Compound	Space group	Theory	Shear modulus G [GPa]	Young modulus [GPa]	Poisson's ratio	Density [g/cc]	Bulk modulus B [GPa]	Elastic anisotropy (universal index)	lab value
GaHfNi₂	P6₃/mmc	DFT (r2SCAN)	77.7	203	0.31	10.8	174	0.07	-
B₂Ta₂V	P4/mbm	DFT (r2SCAN)	210	503	0.20	12.4	278	0.07	-
Al₂Au₆Cu	Fmmm	DFT (r2SCAN)	21.8	62.4	0.43	14.9	144	4.1	-
F₄Na₂OV	C2/c	r2SCAN+U	19.1	50.3	0.32	3.03	44.0	1.3	-
Pd9Au2Sn	P4/mmm	DFT (r2SCAN)	45.0	124	0.38	13	174	1.6	-
lanthanum oxycarbonate (La₂O₂(CO₃))	C2/c	DFT (r2SCAN)	49.3	130	0.32	5.34	115	0.34	-
CaGa₈Mn₄	I4/mmm	DFT (r2SCAN)	46.5	114	0.23	6.44	68.8	0.06	-
arsenic trioxide (As₂O₃)	C2	r2SCAN+rVV10	8.4	22.0	0.31	3.98	17.0	4.9	As2O3 (amorphous): shear modulus 4.5 GPa, Young's modulus 11.9 GPa, Poisson's ratio 0.32, bulk modulus 10.9 GPa; As2O3 (arsenolite, Fd-3m): density 3.87 g/cm³ (298 K, X-ray density)